{"compound": "Pd", "space_group": "Fm-3m", "system": "one bromine atom captured by a single vacancy, Br adjacent to 12 Pd", "method": "r2SCAN", "remark": "run without spin, though r2SCAN would give the crystal moments", "Bader charge on Br [e]": -0.16, "V_Bader(Br) [Å^3]": 17.0}
{"compound": "IrSi", "space_group": "Pnma", "system": "Br migration by the interstitial mechanism, at rest Br takes a site of Si and pushes that atom out, at the highest saddle for diffusion in three dimensions, Br next to 4 Si and 2 Ir, host Si displaced off the lattice sites", "method": "r2SCAN", "Bader charge on Br [e]": -0.44, "V_Bader(Br) [Å^3]": 17.7}
{"compound": "Pt", "space_group": "Fm-3m", "system": "interstitial Br diffusion, highest saddle point for 3D diffusion, Br coordinated by 8 Pt, host Pt displaced from lattice sites", "method": "r2SCAN", "remark": "run without spin, though r2SCAN would give the crystal moments", "Bader charge on Br [e]": 0.12, "V_Bader(Br) [Å^3]": 13.3}
{"compound": "adsorbate-free Rh (111) facet", "system": "Br atom (bonded to Ti, and to Rh of the surface) of intact adsorbed TiBr4, areal coverage of 1.01 per square nanometer", "method": "r2SCAN on r2SCAN+rVV10 geometries", "remark": "partly dissociated, with a bond stretched by over 18%", "atoms-in-molecules (AIM) charge on Br in the ground state [e]": -0.49, "Bader charge on Br in the core-hole state, including the charge of the hole [e]": 0.01, "adsorbate's uptake of Bader electrons in response to core ionisation (overstates the charge transfer)": 0.68}